Task: estimate the r²SCAN+rVV10 result for the reaction CH3* + H* → CH4(g) (recombinative desorption) at two bonded surface atoms (In-CH3 and Sb-H) on InSb (110) surface, otherwise clean (lateral cell area of 1.80 nm²).
Answer: QTAIM (Bader) charge of the reacting Sb atom at the transition state -0.33 e, QTAIM (Bader) charge of the reacting In atom at the transition state 0.69 e, QTAIM (Bader) charge of the reacting H atom at the transition state -0.08 e and QTAIM (Bader) charge of the reacting C atom at the transition state -0.36 e